Calculated properties

C₂H₄* + O* → CH₂CH* + OH* on Rh(111)
functional: rev-vdW-DF2
transition-state C–H bond length for the bond being broken: 1.44 angstrom
H–O distance in the transition state, forming bond: 1.27 angstrom
imaginary frequency of the transition state (magnitude, rigid slab): 1650 cm^-1
Q_ads^TS (Bader, net): -0.79 e
ΔE_ZPE‡ for the forward reaction: -0.21 eV

the reaction Ru(tmm)(CO)3* → Ru(CH2C(CH)CH2)(CO)3* + H* on Al-terminated RuAl(100) precovered with 1.9 tmm per nm², 1.61 nm² cell, tmm: trimethylenemethane
functional: rev-vdW-DF2
transition-state C–H bond length for the bond being broken: 1.41 angstrom
imaginary frequency of the transition state (magnitude, rigid slab): 1041 cm^-1
Q_ads^TS (Bader, net): -2.31 e
ΔE_ZPE‡ for the forward reaction: -0.20 eV

the reaction Ru(dmbd)* + O* → Ru(CH3C(CH)C(CH2)CH3)* + OH* on Ru(10-15), dmbd: 2,3-dimethylbutadiene
functional: rev-vdW-DF2
transition-state C–H bond length for the bond being broken: 1.45 angstrom
H–O distance in the transition state, forming bond: 1.21 angstrom
imaginary frequency of the transition state (magnitude, rigid slab): 1445 cm^-1
Q_ads^TS (Bader, net): -0.78 e
ΔE_ZPE‡ for the forward reaction: -0.11 eV

dissociation of adsorbed cyclo[CCHCH(O)CHCHCH] into cyclo[CCCH(O)CHCHCH]* and H* on Mo(321)
functional: rev-vdW-DF2
transition-state C–H bond length for the bond being broken: 1.44 angstrom
imaginary frequency of the transition state (magnitude, rigid slab): 863 cm^-1
Q_ads^TS (Bader, net): -2.22 e
ΔE_ZPE‡ for the forward reaction: -0.15 eV

the reaction CHNH2* → CNH2* + H* on Al/Rh-terminated RhAl(110)
functional: rev-vdW-DF2
transition-state C–H bond length for the bond being broken: 1.45 angstrom
imaginary frequency of the transition state (magnitude, rigid slab): 627 cm^-1
Q_ads^TS (Bader, net): -0.19 e
ΔE_ZPE‡ for the forward reaction: -0.16 eV

cleavage of hydrogen from surface-bound CH₃CNCH₂, with CH₂CNCH₂ and H both staying adsorbed, on θ-CuAl₂(001) terminated by aluminum
functional: rev-vdW-DF2
transition-state C–H bond length for the bond being broken: 1.58 angstrom
imaginary frequency of the transition state (magnitude, rigid slab): 1097 cm^-1
Q_ads^TS (Bader, net): -2.75 e
ΔE_ZPE‡ for the forward reaction: -0.21 eV

the reaction CH2NH2* → CHNH2* + H* on Si-terminated NbSi2(10-12)
functional: rev-vdW-DF2
remark: the surface itself rearranges
transition-state C–H bond length for the bond being broken: 1.70 angstrom
imaginary frequency of the transition state (magnitude, rigid slab): 995 cm^-1
Q_ads^TS (Bader, net): -1.04 e
ΔE_ZPE‡ for the forward reaction: -0.18 eV

reaction Ni(tmeda)Cl2* → Ni(CH3N(CH2)CH2CH2N(CH3)CH3)Cl2* + H* on Ni/Si-terminated NiSi(111), tmeda: tetramethylethylenediamine
functional: rev-vdW-DF2
remark: it probably has a faster way to split
transition-state C–H bond length for the bond being broken: 1.63 angstrom
imaginary frequency of the transition state (magnitude, rigid slab): 1008 cm^-1
Q_ads^TS (Bader, net): -0.86 e
ΔE_ZPE‡ for the forward reaction: -0.17 eV

decomposition of surface-bound CH₃N(C)CH₂ to surface-bound CH₃N(C)CH and hydrogen adatom on Co(0001)
functional: rev-vdW-DF2
transition-state C–H bond length for the bond being broken: 1.64 angstrom
imaginary frequency of the transition state (magnitude, rigid slab): 829 cm^-1
Q_ads^TS (Bader, net): -0.73 e
ΔE_ZPE‡ for the forward reaction: -0.17 eV

CH₃N(C)CH₂CN(CH₃)CH₃* + O* → CH₃N(C)CH₂CN(CH₂)CH₃* + OH* on Ni(111)
functional: rev-vdW-DF2
transition-state C–H bond length for the bond being broken: 1.47 angstrom
H–O distance in the transition state, forming bond: 1.19 angstrom
imaginary frequency of the transition state (magnitude, rigid slab): 1303 cm^-1
Q_ads^TS (Bader, net): -1.05 e
ΔE_ZPE‡ for the forward reaction: -0.17 eV

loss of one H atom from adsorbed C₂H₅ to the surface, forming C₂H₄* and H*, on Si-terminated TaSi₂(10-12)
functional: rev-vdW-DF2
transition-state C–H bond length for the bond being broken: 1.64 angstrom
imaginary frequency of the transition state (magnitude, rigid slab): 1028 cm^-1
Q_ads^TS (Bader, net): -1.02 e
ΔE_ZPE‡ for the forward reaction: -0.14 eV

CH₃CH₂C(O)CHCCHC* + O* → CH₃CH₂C(O)CHCCC* + OH* on Ir(211)
functional: rev-vdW-DF2
transition-state C–H bond length for the bond being broken: 1.53 angstrom
H–O distance in the transition state, forming bond: 1.22 angstrom
imaginary frequency of the transition state (magnitude, rigid slab): 1697 cm^-1
Q_ads^TS (Bader, net): -1.31 e
ΔE_ZPE‡ for the forward reaction: -0.19 eV